Simulation summary

## Y2Ag2Mg2Ga (space group Cm, No. 8)
DFT-HSE06 results
DOS within ~0.4 eV of EF: 0.494 states/eV per atom
alloy formation enthalpy from the C2/m parent compounds Y2Ag2Ga3 and Y2Ag2Mg3: 7.308 meV/atom